formula; system; theory; remark; d(N_ads–Si_surf), shortest [angstrom]; largest C-H bond length inside the adsorbate [angstrom]; d(C–N) in the adsorbate [angstrom]
N(CH3)2 adsorbed on the Si-terminated Mo3Si(110) surface pre-covered by 11.8 O nm⁻²; cell cross-section 1.35 nm^2; rev-vdW-DF2; "the surface itself rearranges; the layer has a lower arrangement that the search missed"; 1.70; 1.10; 1.46